ωB97M-V//ωB97X-D3(BJ) predicts that the gas-phase reaction Rh(O)H2⁻ → RhH2 + O⁻ (remark: not checked against measurements; unsure, as CCSD(T) disagrees) has a dissociation energy at 0 K of 3.82 eV.